## Ra2FeTaO6 [Fm-3m], Va_Ra⁰, pure-element reservoirs, 40-atom supercell
HSE06 results
remark: not the ground state; doubtful: it includes the strain energy of another functional's geometry
E_f: 10.28 eV

## HfWMo2Si8 [Cmmm], neutral Mo vacancy, 24-atom cell, from the pure elements
r²SCAN results
E_f: 4.41 eV

## Pt3Cu5 [Cmmm], neutral Cu-on-Pt antisite (next to 10 Cu and 2 Pt), 32-atom cell, Pt-rich
GGA-PBEsol results
E_f: 0.38 eV

## BaMg2P2 [I4/mmm], Va_Ba⁰, pure-element reservoirs, 45-atom supercell
AM05 results
remark: doubtful: it includes the strain energy of another functional's geometry
E_f: 4.48 eV

## ordered In0.5Ga0.375Al0.125As [Pm], Va_In⁰ (site 1 of 4), pure-element reservoirs, 32-atom supercell
r2SCAN+D3(BJ)-ATM results
remark: doubtful
E_f: 3.73 eV

## SrFe2P4 [I4/mmm], neutral Sr vacancy, 28-atom cell, from the pure elements
HSE06 results
remark: doubtful: it includes the strain energy of another functional's geometry
E_f: 3.62 eV

## Si3CGe2 [Cm], neutral C vacancy, 36-atom cell, from the pure elements
GGA-PBEsol results
E_f: 0.55 eV

## Na6S2O9 [I4/mmm], Va_S⁰, pure-element reservoirs, 34-atom supercell
HSE06 results
E_f: 15.14 eV

## Sc2CoSi2 [P4/mbm], neutral Sc vacancy, 30-atom cell, from the pure elements
HSE06 results
remark: doubtful: it includes the strain energy of another functional's geometry
E_f: 3.57 eV

## HfNb4WC4 [P-1], Va_C⁰ (next to 1 Hf, 3 Nb and 2 W), pure-element reservoirs, 30-atom supercell
GGA-PBEsol results
E_f: 1.15 eV

## GaPO2S2 [P1], P_Ga⁰, pure-element reservoirs, 36-atom supercell
r2SCAN+rVV10 results
E_f: 3.07 eV

## Ba2Pd3AuSn4 [P-4m2], B_i⁰, pure-element reservoirs, 30-atom supercell
r²SCAN results
E_f: 2.45 eV

## SnSi5 [Cmc21], Va_Sn⁰, Si-rich limit, 36-atom supercell
GGA-PBEsol results
E_f: 3.55 eV

## Hf5MoSi4 [P4/m], neutral Mo interstitial, 30-atom cell, from the pure elements
r2SCAN+SOC results
remark: doubtful: it includes the strain energy of another functional's geometry
E_f: 4.54 eV

## Ti5TaAl2C4 [P-3m1], Al_Ti⁰ (site 2 of 3), pure-element reservoirs, 48-atom supercell
r²SCAN results
E_f: 2.08 eV

## Ba4Sr4Ca5 [P-1], Sr_Ca⁰ (next to 4 Ba and 8 Ca), pure-element reservoirs, 26-atom supercell
r²SCAN results
E_f: -0.03 eV

## In6NAs5 [Cm], Va_In⁰ (site 2 of 4), pure-element reservoirs, 36-atom supercell
MS1 results
remark: doubtful: it includes the strain energy of another functional's geometry
E_f: 3.14 eV

## ordered In1.5Ga1.5N2As [P3m1], Va_In⁰ (site 2 of 3), pure-element reservoirs, 36-atom supercell
r²SCAN results
E_f: 1.09 eV

## Y3In3ZrTe8 [R-3m], neutral Zr-on-In antisite, 30-atom cell, from the pure elements
MACE-MPA-0 (machine-learned potential) results
E_f: 0.99 eV

## Y3Pt4Ge4 [C2/m], Y_i⁰, pure-element reservoirs, 33-atom supercell
r2SCAN+D3(BJ)-ATM results
remark: doubtful: it includes the strain energy of another functional's geometry
E_f: 2.04 eV

## NiAl7 [Fm-3m], neutral Ni vacancy, 64-atom cell, Al-rich
GGA-PBEsol results
E_f: 0.57 eV

## In2Ga6Se7S [P3m1], neutral Se vacancy (site 6 of 7), 48-atom cell, from the pure elements
mBEEF results
remark: doubtful: it includes the strain energy of another functional's geometry
E_f: 2.90 eV

## RuCuO4 [Pnc2], neutral Cu-on-Ru antisite, 24-atom cell, from the pure elements
GGA-PBEsol results
E_f: 3.49 eV

## TiWMn4 [F-43m], H_i⁰, pure-element reservoirs, 24-atom supercell
MACE-MPA-0 (machine-learned potential) results
E_f: 0.14 eV